Ca$_{2}$PtAu$_{5}$Al$_{4}$ (#65)
functional: PET-OMAD-S (machine-learned potential)
elastic-constant Debye temperature T$_{D}$: 260.2 K

Ir7Rh (Fm-3m)
functional: DFT (LDA)
remark: doubtful: it includes the strain energy of another functional's geometry
formation energy from the elements: 0.01 eV atom⁻¹

NbRuCo$_{2}$ (#123)
functional: DFT-r2SCAN
elastic-constant Debye temperature T$_{D}$: 517.5 K

NaAg$_{2}$Cl$_{3}$ (#139)
functional: DFT (LDA)
electron effective mass: 0.28 m0